Computed values

Task: estimate the HSE06 result for Mo on Al's site in wurtzite AlN in P63mc (charge 0, spin 1/2, about Cs symmetry, nucleus: Al with 4 N at 1.87 to 1.91 Å, 3.3 Å from the atom with the most spin, mean of 2 alike) (remark: the ground state is unsure; the isotropic part lacks core polarization).
Answer: ²⁷Al principal hyperfine constant Aii (smallest in magnitude) 5.26 MHz, ²⁷Al principal hyperfine constant Aii (middle in magnitude) 6.25 MHz and aluminum-27 A-tensor principal value with the largest magnitude 8.44 MHz

Q: What does HSE06 give for the Ca–H complex (Ca(Al)–H(i)) in sapphire (Al2O3) (charge +2, spin 1, about C1 symmetry, nucleus: Al with 6 O at 1.80 to 2.12 Å, 5.85 Å from the atom with the most spin) (remark: the isotropic part lacks core polarization)?
A: The ²⁷Al principal hyperfine constant Aii (smallest in magnitude) is -11.7 MHz, the ²⁷Al principal hyperfine constant Aii (middle in magnitude) is -12.3 MHz and the aluminum-27 A-tensor principal value with the largest magnitude is -12.7 MHz.